Calculated properties

According to MACE-MPA-0 (machine-learned potential), orthorhombic AgAu$_2$(010) surface (space group Immm) (6.1 Å film) has a γ$_{surf}$ of 0.83 J/m2.
At the PBE level, orthorhombic Mo$_2$Si$_6$W(001) surface (space group C222) (19.7 Å film) (remark: doubtful: it includes the strain energy of another functional's geometry) shows a γ$_{surf}$ of 1.93 J/m2.